First-principles data

pristine rhodium (111) substrate, surface Rh atom (bonded to 9 Rh, and to S of the adsorbate; 0.1 Å above the adsorbate-free surface's top heavy atom) beside intact adsorbed thiophene, coverage 1.01 per nm²
functional: RPBE ΔSCF on r2SCAN+rVV10 geometries
remark: its lab check passed, but had no case like this; at best metastable, as a reacted form is lower
Rh 3d5/2 core-level binding energy relative to E_F (calibrated against one experimental peak): 307.11 eV
Rh 3d5/2 BE shift from the substrate signal: -0.11 eV